First-principles data

Q: What does GGA-PBE give for Co15Au4Sb (P4/mmm)?
A: The ΔH<sub>f</sub> is 0.16 eV per atom.

Q: What does GGA-PBE give for rock-salt LaS (Fm-3m)?
A: The ΔH<sub>f</sub> is -2.17 eV per atom.
Experimentally, it has a formation enthalpy of -472.4 kJ/mol (cubic, 298 K).

Task: estimate the PET-OMat-S (machine-learned potential) result for PdNiGeSi (Pm).
Answer: ΔH<sub>f</sub> -0.37 eV per atom

Task: estimate the revTPSS result for rock-salt ZrN (Fm-3m).
Answer: ΔH<sub>f</sub> -1.87 eV per atom
In the lab, it shows a formation enthalpy of -368.2 kJ/mol (cubic, 298 K).

Task: estimate the GGA-PBE result for W6Co6B (Fd-3m).
Answer: ΔH<sub>f</sub> -0.07 eV per atom

Task: estimate the PET-OMat-S (machine-learned potential) result for Cr<sub>2</sub>AlB<sub>2</sub> MAB phase.
Answer: ΔH<sub>f</sub> -0.45 eV per atom

Q: What does GGA-PBE give for CsPbF<sub>3</sub> (I4/mcm)?
A: The ΔH<sub>f</sub> is -2.51 eV per atom.

Q: What does r²SCAN give for WS<sub>3</sub> (P4/ncc) (remark: doubtful: it includes the strain energy of another functional's geometry)?
A: The ΔH<sub>f</sub> is -0.40 eV per atom.

Task: estimate the GGA-PBE result for CuO (P4<sub>2</sub>/mmc).
Answer: ΔH<sub>f</sub> -0.61 eV per atom
When CuO (tenorite, C2/c) is measured, the formation enthalpy is -157.3 kJ/mol (298 K).

Q: What does DFT-LDA give for FeMn<sub>2</sub>Ni (P4/mmm)?
A: The ΔH<sub>f</sub> is -0.03 eV per atom.

Task: estimate the GGA-PBEsol result for HfNbCN (C2).
Answer: ΔH<sub>f</sub> -1.22 eV per atom

Task: estimate the GGA-PBEsol result for PtAgCuAl (Pmmm).
Answer: ΔH<sub>f</sub> -0.38 eV per atom

Task: estimate the PET-OMat-S (machine-learned potential) result for Al<sub>3</sub>In (I4/mmm).
Answer: ΔH<sub>f</sub> 0.14 eV per atom

Q: What does GGA-PBE give for AgMo<sub>3</sub> (P4/mmm) (remark: doubtful: it includes the strain energy of another functional's geometry)?
A: The ΔH<sub>f</sub> is 0.43 eV per atom.

Q: What does PBE+U give for Ag2MnInF7 (Imma)?
A: The ΔH<sub>f</sub> is -2.29 eV per atom.

Q: What does MACE-MPA-0 (machine-learned potential) give for InAgZr<sub>2</sub>O<sub>6</sub> (I-42m)?
A: The ΔH<sub>f</sub> is -2.37 eV per atom.